Computed values

diamond cubic Si [Fd-3m], interstitial H, charge 0, spin 1/2, about D3d symmetry, nucleus: Si with 4 Si at 2.35 to 2.36 Å, 5.69 Å from the atom with the most spin, mean of 6 alike by DD-PBE0 on HSE06 geometries (remark: this charge is never the stable one; probably depends on the cell's size; the isotropic part lacks core polarization) => isotropic ²⁹Si hyperfine coupling a -25.8 MHz, axial ²⁹Si hyperfine coupling b (A∥ = a + 2b) -0.81 MHz